When Sb₂Se₂Te [R3̄m] ((0001)-plane biaxial strain: +3%) is calculated with PBE+D3(BJ), the min. optical phonon freq. at Γ (imag. as negative) is 55.22 1/cm.
When In₄PAs₃ [Cmm2] ((100)-plane biaxial strain: +1.2%) is calculated with GGA-PBE, the min. optical phonon freq. at Γ (imag. as negative) is 49.97 1/cm.
When Hg₅ZnS₅Se [P2] is calculated with PET-OMAD-S (machine-learned potential), the min. optical phonon freq. at Γ (imag. as negative) is 19.81 1/cm.
When H2CdO2 [P-3m1] (-1% uniaxial strain along [0001]) is calculated with r2SCAN+D3(BJ)-ATM, the min. optical phonon freq. at Γ (imag. as negative) is 247.6 1/cm, the direction-averaged optical dielectric constant is 3.252, the static refractive index n(0) averaged over directions is 1.803 and the optical birefringence (extraordinary minus ordinary) is -0.158. Experimentally, unstrained H2CdO2 (P-3m1) has a refractive index of 1.7 (at 589 nm, least principal value).
When RbN₂ [I4/mmm] ((100) biaxial strain, ε∥ = +1.5%, ε⊥ = 0) is calculated with r²SCAN, the min. optical phonon freq. at Γ (imag. as negative) is 164.0 1/cm.
We ran MACE-MPA-0 (machine-learned potential) on zinc tin antimonide [I4̄2d] and found that its min. optical phonon freq. at Γ (imag. as negative) is 42.09 1/cm.
We ran optB88-vdW on lithium tantalate [Cmcm] ((100)-plane biaxial strain: -3%) and found that its min. optical phonon freq. at Γ (imag. as negative) is 36.89 1/cm.
When gallium(III) nitride is calculated with GFN1-xTB (tight binding), the min. optical phonon freq. at Γ (imag. as negative) is 97.22 1/cm.
We ran PET-MAD-S 1.6+D3(BJ) (machine-learned potential) on Al₄TeSe₂S [R3m] and found that its min. optical phonon freq. at Γ (imag. as negative) is 21.08 1/cm.
When ScGaO₃ [R32] ((0001)-plane biaxial strain: +2.4%) is calculated with SevenNet-l3i5 (machine-learned potential), the min. optical phonon freq. at Γ (imag. as negative) is 146.6 1/cm.
We ran optB88-vdW on beta-hafnium nitride iodide and found that its min. optical phonon freq. at Γ (imag. as negative) is 61.64 1/cm.
We ran GGA-PBEsol on K₃ClI₂ [P3̄m1] ((112̄0)-plane biaxial strain: -1.2%) and found that its min. optical phonon freq. at Γ (imag. as negative) is 44.59 1/cm, its direction-averaged optical dielectric constant is 2.831 and its static refractive index n(0) averaged over directions is 1.683.
When HgCdSTe [P3m1] is calculated with MACE-MPA-0 (machine-learned potential), the min. optical phonon freq. at Γ (imag. as negative) is 26.73 1/cm.
When HfZr2TiN4 [C2/m] is calculated with PET-MAD-S 1.6 (machine-learned potential), the min. optical phonon freq. at Γ (imag. as negative) is 131.4 1/cm.
When HfTa₃Al₂C₂ [P3m1] is calculated with MACE-MPA-0 (machine-learned potential), the min. optical phonon freq. at Γ (imag. as negative) is 56.03 1/cm.
We ran GGA-PBEsol on ScInAl₂N₄ [I4̄] and found that its min. optical phonon freq. at Γ (imag. as negative) is 185.3 1/cm, its direction-averaged optical dielectric constant is 6.023, its static refractive index n(0) averaged over directions is 2.454 and its optical birefringence (extraordinary minus ordinary) is -0.053.